Q: What does r2SCAN give for Fe7Ir (Im-3m)?
A: The rms vibrational amplitude of iron along a single axis at T = 298 K is 0.067 Å and the rms vibrational amplitude of iridium along a single axis at T = 298 K is 0.056 Å.

Q: What does r2SCAN+rVV10 give for K2BiScTe4 (P2/m)?
A: The rms vibrational amplitude of potassium along a single axis at T = 298 K is 0.144 Å, the rms vibrational amplitude of bismuth along a single axis at T = 298 K is 0.115 Å, the rms vibrational amplitude of scandium along a single axis at T = 298 K is 0.113 Å and the rms vibrational amplitude of tellurium along a single axis at T = 298 K is 0.108 Å.